Computed values

vacant O site in amorphous In–Ga–Zn oxide (In:Ga:Zn = 1:4:1) (174-atom sample no. 6, Fermi level at the conduction band minimum, against ½O2) was studied in HISS (remark: a learned potential made the glass; not checked against measurements), where its formation energy at the most stable site (charge +2) equals 4.48 eV and its formation energy at the most stable site (charge 0) equals 2.99 eV.
Within DFT (r2SCAN), interstitial H in a non-crystalline In-Ga-Zn mixed oxide (In:Ga:Zn = 1:3:2 by moles of metal) (168-atom sample no. 5, Fermi level at the conduction band minimum, against ½H2) (remark: a learned potential made the glass; not checked against measurements) is found to have a formation energy at the most stable site (charge +1) of -1.09 eV and a formation energy at the most stable site (charge -1, counting only the hydride at -1) of 0.79 eV.
H interstitial in an amorphous In-Ga mixed oxide (In:Ga = 2:1 by moles of metal) (180-atom sample no. 6, Fermi level at the conduction band minimum, against ½H2) was studied in HISS (remark: a learned potential made the glass; not checked against measurements), where its formation energy at the most stable site (charge +1) equals -0.98 eV, its formation energy at the most stable site (charge -1, counting only the hydride at -1) equals 0.41 eV and its formation energy at the most stable site (charge -1, as a hydroxyl beside two trapped electrons) equals -0.51 eV.
Within HISS, V_O in a-In-Zn-O (In:Zn = 5:1) (174-atom sample no. 7, Fermi level at the conduction band minimum, against ½O2) (remark: a learned potential made the glass; not checked against measurements) is found to have a formation energy at the most stable site (charge 0) of 2.89 eV.
Within DD-PBE0, interstitial H in amorphous Ga-Zn oxide (Ga:Zn = 1:5) (150-atom sample no. 6, Fermi level at the conduction band minimum, against ½H2) (remark: a learned potential made the glass; not checked against measurements; includes a lasting rearrangement of the glass) is found to have a formation energy at the most stable site (charge -1, as a hydroxyl beside two trapped electrons) of 0.07 eV.
interstitial H in amorphous In-Ga-Zn oxide (In:Ga:Zn = 4:2:3) (168-atom sample no. 1, Fermi level at the conduction band minimum, against ½H2) was studied in DFT (r2SCAN) (remark: a learned potential made the glass; not checked against measurements), where its formation energy at the most stable site (charge +1) equals -1.40 eV and its formation energy at the most stable site (charge -1, counting only the hydride at -1) equals 1.00 eV.
Within HSE06 (relaxed in HSE06), an O vacancy in amorphous In-Ga-Zn oxide (In:Ga:Zn = 1:3:6) (154-atom sample no. 5, Fermi level at the conduction band minimum, against ½O2) (remark: a learned potential made the glass; not checked against measurements) is found to have a formation energy at the most stable site (charge +2) of 2.60 eV and a formation energy at the most stable site (charge 0) of 2.50 eV.
an O vacancy in amorphous InGaZnO4 (168-atom sample no. 5, Fermi level at the conduction band minimum, against ½O2) was studied in DFT (r2SCAN) (remark: a learned potential made the glass; not checked against measurements; corrected for the glass's own relaxation), where its formation energy at the most stable site (charge +2) equals 2.11 eV.